MoP (space group P-6m2), interstitial F, under 1 bar each of HF and H2, if no compound forms; PBEsol on rescaled r²SCAN geometries (remark: not checked against measurements); log₁₀ solubility of F (F/host atomic ratio) at 100 °C: -57.8; log₁₀ solubility of F (F/host atomic ratio) at 400 °C: -34.3; log₁₀ solubility of F (F/host atomic ratio) at 800 °C: -23.4
gold (space group Fm-3m, #225), interstitial F atom, in equilibrium with F2 at 1 bar, compound phases excluded; r²SCAN+rVV10 on rescaled r²SCAN geometries (remark: not checked against measurements); log₁₀ solubility of F (F/host atomic ratio) at 400 °C: -2.7; log₁₀ solubility of F (F/host atomic ratio) at 800 °C: -3.1